DFT results

At the r2SCAN+rVV10 with HSE06 band edges level, a Bi(B) center in h-boron nitride (remark: a further charge may be stable) shows a q_max (stable charge states) of 1 e and a minimum stable charge q_min of -2 e.
At the r2SCAN with HSE06 band edges level, In on Hf's site in HfO2 (P42/nmc) (remark: a further charge may be stable; this method missed its lab check) shows a q_max (stable charge states) of -1 e and a minimum stable charge q_min of -3 e.
At the DD-RSH-CAM level, interstitial Al in Si2ON2 (Cmc21) (remark: a lower state may be missing; this method missed its lab check) shows a q_max (stable charge states) of 3 e and a minimum stable charge q_min of -3 e.
According to r2SCAN with HSE06 band edges, P on O's site in monoclinic ZrO2 (P21/c) (on the 4e site with 3 Zr + 1 O neighbours at a mean 2.21 Å) (remark: a further charge may be stable; this method missed its lab check) has a q_max (stable charge states) of 5 e and a minimum stable charge q_min of -1 e.
At the HSE06 level, B on Cd's site in wurtzite CdS (P63mc) (remark: this method missed its lab check) shows a q_max (stable charge states) of 1 e and a minimum stable charge q_min of 0.00 e.
According to r2SCAN with HSE06 band edges, a S(O) center in bixbyite diindium trioxide (Ia3̄) (remark: a further charge may be stable) has a q_max (stable charge states) of 6 e and a minimum stable charge q_min of 0.00 e.
According to r2SCAN with HSE06 band edges, a B(Si) center in 4H-carborundum (Wyckoff 2b site, 4-fold coordinated by C, mean neighbour distance 1.89 Å) (remark: this method missed its lab check) has a q_max (stable charge states) of 0.00 e and a minimum stable charge q_min of -1 e.
According to DD-RSH-CAM, interstitial F in anatase TiO2 (I41/amd) (remark: a lower state may be missing; the carriers may be the host's own; a charge may not be stable; the guest may have taken a host atom's site; this method missed its lab check) has a q_max (stable charge states) of 3 e.
According to r2SCAN with HSE06 band edges, a Ruᵢ center in hexagonal germanium(IV) oxide (remark: a lower state may be missing; a further charge may be stable; a charge may not be stable; the carriers may be the host's own) has a q_max (stable charge states) of 5 e.
At the r2SCAN+rVV10 with HSE06 band edges level, a Ta(In) center in zinc-blende indium monophosphide shows a q_max (stable charge states) of 2 e and a minimum stable charge q_min of 0.00 e.
At the HSE06 level, a Ti(Si) center in β-trisilicon tetranitride (P6₃/m) (remark: a further charge may be stable; this method missed its lab check) shows a q_max (stable charge states) of 0.00 e.
According to DD-RSH-CAM, a Siᵢ center in molybdenite (moly disulfide) (P6₃/mmc) (remark: a lower state may be missing; a further charge may be stable; this method missed its lab check) has a q_max (stable charge states) of 2 e and a minimum stable charge q_min of -2 e.
According to HSE06, a Sn(Sb) center in zinc-blende aluminium antimonide (remark: a lower state may be missing; a further charge may be stable; not checked against measurements) has a q_max (stable charge states) of 0.00 e and a minimum stable charge q_min of -1 e.
According to HSE06, an I(As) center in zinc-blende gallium monoarsenide (remark: a further charge may be stable) has a q_max (stable charge states) of 2 e and a minimum stable charge q_min of 0.00 e.
According to r2SCAN with HSE06 band edges, a W(Sn) center in rutile tin(IV) oxide (remark: a further charge may be stable) has a q_max (stable charge states) of 2 e and a minimum stable charge q_min of 1 e.
According to r2SCAN+rVV10 with HSE06 band edges, a Bi(Ge) center in α-germanium(II) telluride (remark: a further charge may be stable; this method missed its lab check) has a q_max (stable charge states) of 1 e and a minimum stable charge q_min of 0.00 e.
According to DD-RSH-CAM, a Siᵢ center in CuAu-ordered Ga₀.₅Al₀.₅As (ordered alloy) (remark: a further charge may be stable; a charge may not be stable; a lower state may be missing; the guest may have taken a host atom's site; this method missed its lab check) has a q_max (stable charge states) of 4 e.
At the r2SCAN with HSE06 band edges level, an Alᵢ center in orthorhombic Ta₃N₅ (tritantalum pentanitride) (Cmcm) (remark: a further charge may be stable; a lower state may be missing) shows a q_max (stable charge states) of 3 e and a minimum stable charge q_min of 0.00 e.
According to DD-RSH-CAM, a Br(Se) center in orthorhombic germanium(II) selenide (remark: a charge may not be stable; a further charge may be stable; this method missed its lab check) has a q_max (stable charge states) of 1 e and a minimum stable charge q_min of -1 e.
According to DD-RSH-CAM, an Au(Ga) center in wurtzite gallium mononitride has a q_max (stable charge states) of 1 e and a minimum stable charge q_min of -2 e.
According to r2SCAN with HSE06 band edges, Cr on Pb's site in tetragonal PbTiO3 (P4mm) (remark: a further charge may be stable; this method missed its lab check) has a q_max (stable charge states) of 3 e and a minimum stable charge q_min of 0.00 e.
According to r2SCAN with HSE06 band edges, an Y(Zn) center in wurtzite zinc monoxide (remark: a further charge may be stable; this method missed its lab check) has a q_max (stable charge states) of 1 e and a minimum stable charge q_min of 0.00 e.
At the DD-RSH-CAM level, a Br(O) center in alpha-niobium(IV) oxide (occupying 16f with 3 Nb neighbours at an average 2.04 Å) (remark: a lower state may be missing; a further charge may be stable; this method missed its lab check) shows a q_max (stable charge states) of 1 e and a minimum stable charge q_min of 0.00 e.
At the DD-RSH-CAM level, a Ge(Zr) center in orthorhombic ordered Hf₀.₅Zr₀.₅O₂ (Cmmm) (remark: the carriers may be the host's own; a charge may not be stable) shows a q_max (stable charge states) of 2 e.